Computed values

Crystal	Space group	Method	Remark	Result
BaRu2Sn	R-3m	SCAN+rVV10	-	calculated band gap E_g 0.00 eV
BiSbIn2O6	R3	HSE06 hybrid DFT	doubtful	hole effective mass (harmonic mean over directions) 4.024 m₀
ordered Hg0.6Zn0.4Te	I-4m2	Stillinger-Weber (force field)	-	lowest zone-center optical phonon frequency (negative if imaginary) 29.55 cm-1
LaCuAl	Imm2	r2SCAN meta-GGA	-	V/N 21.9 Å³/atom